Computed values

Be_i in amorphous W4N, geometry-optimized from the largest cavities, site average; r²SCAN (remark: a learned potential made the glass); Be magnetic moment at the energy minimum 0 μB; shortest Be–X distance (X = any atom), relaxed geometry 1.66 angstrom
Ta (P42/mnm), substitutional Be impurity (Be_Ta), most stable of the symmetry-inequivalent sites; r²SCAN; μ(Be) 0 μB; V_rel -9.3 Å3; minimum Be-Ta distance 2.67 angstrom